Within r2SCAN, a N dopant on an O site in La5Si3O in P6_3/mcm (1 in 4) is found to have a density of states within about 0.4 eV of the Fermi level of 0.489 states/eV per atom. Within PET-OMAD-S (machine-learned potential), Tl2Pd3Se2 in R-3m is found to have a volume of 20.2 Å³/atom. A Ru dopant on a Fe site (site 5 of 5) in Co7Fe5 in P3m1 (20% Ru) was studied in PBEsol (remark: doubtful), where its density of states within about 0.4 eV of the Fermi level equals 1.337 states/eV per atom, its spin polarisation near the Fermi level equals -12.24 %, its net spin moment of the cell equals 11.95 μB and its largest spin moment on one atom equals 2.336 μB. Within HSE06, a neutral vacant Be site in ZnBeTe2 in P-4m2 (32-atom cell) is found to have a calculated gap between filled and empty levels of 0.000 eV. Within SOGGA, an Ir dopant on an Ag site in Ag2O3 in Fdd2 (1 in 12) is found to have a calculated gap between filled and empty levels of 0.128 eV. W3ZrHf2C6 in C2/m was studied in r2SCAN+SOC, where its density of states within about 0.4 eV of the Fermi level equals 0.271 states/eV per atom. The (11-20) surface of CaZnPH in R-3m (9.9 Å film) was studied in HSE12, where its calculated band gap equals 2.13 eV. Within r2SCAN, Ag2MgSiS4 in I-42m is found to have a hole mass (harmonic mean over directions) of 1.157 m_e, a shear modulus (Hill average) of 18.05 GPa, a Young's modulus (Hill average) of 49.52 GPa, an elastic constant C11 of 80.74 GPa, an elastic constant C12 of 57.25 GPa and an elastic constant C13 of 54.94 GPa. In3AgIr2Y3 (10-10) in P-62m (6.6 Å film) was studied in r2SCAN, where its mean distance to the nearest neighbour equals 2.764 Å, its distance between the film's outermost nuclei equals 5.162 Å and its shortest distance between two atoms equals 2.740 Å. Neutral interstitial H in PdIrSi in F-43m (48-atom cell, from the pure elements) was studied in PBEsol, where its defect formation energy equals 0.32 eV. Within SOGGA, a Fe dopant on a Ni site in Al6CuNi2Pt3 in P2/m (1 in 4) is found to have a density of states within about 0.4 eV of the Fermi level of 0.392 states/eV per atom, a spin polarisation near the Fermi level of -2.54 % and a largest spin moment on one atom of 0.977 μB. A W dopant on a Mo site (next to 6 Mo and 2 Ta) in Mo8Ta in I4/mmm (1 in 24) was studied in r2SCAN+SOC, where its density of states within about 0.4 eV of the Fermi level equals 0.527 states/eV per atom. Within r2SCAN, NiMgP (100) in P4/nmm (7.5 Å film) is found to have a surface energy of 1.13 J/m2. Within HSE06, a neutral vacant Rh site in RhCaGe2 in C2/m (32-atom cell) is found to have a density of states within about 0.4 eV of the Fermi level of 0.367 states/eV per atom. SrI2 (010) in Pbca (7.6 Å film) was studied in r2SCAN, where its surface energy equals 0.15 J/m2. Within r2SCAN, neutral interstitial O in Bi2NiTi6 in P31m (27-atom cell) is found to have a density of states within about 0.4 eV of the Fermi level of 0.830 states/eV per atom. ordered Zr0.5Ti0.5O2 (100) in P-42_1m (9.4 Å film) was studied in PBEsol, where its electron affinity equals 4.48 eV. A Te dopant on a Sb site (site 2 of 2) in ordered Ga0.5Al0.5As0.75Sb0.25 in Cm (1 in 6) was studied in r2SCAN, where its substitution energy equals 0.53 eV. Within LDA, AlCuSe2 (101) in P4_2/m (4.2 Å film) is found to have an electron affinity of 3.63 eV. Within MACE-MPA-0 (machine-learned potential), a Ta dopant on a Hf site in HfBiCuS4 in Imma (1 in 4) is found to have a substitution energy of 1.99 eV. Within HSE06, the (100) surface of MgHg2Zn2Se5 in I-4m2 (6.2 Å film) is found to have a mean distance to the nearest neighbour of 2.509 Å, a distance between the film's outermost nuclei of 4.719 Å and a shortest distance between two atoms of 2.429 Å. Ni2Pt2Co3Fe3 in P4mm was studied in SevenNet-l3i5 (machine-learned potential) (remark: without LO-TO splitting), where its top optical phonon equals 278 cm-1. A thin (001)-oriented layer of Al2NiTi (about 12 Å thick (on the ordered crystal's own axes)) was studied in PBEsol, where its density of states within about 0.2 eV of the Fermi level equals 0.798 states/eV per atom. Mg2Si (100) in P4/nmm (6.2 Å film) was studied in r2SCAN, where its mean distance to the nearest neighbour equals 2.642 Å, its distance between the film's outermost nuclei equals 4.522 Å and its shortest distance between two atoms equals 2.589 Å.